Simulation summary

compound & system & theory & theoretical band gap [eV] \\
\hline
L12 TiPt3 & (111) surface plane, d_slab = 6.8 Å & LDA & 0.00 \\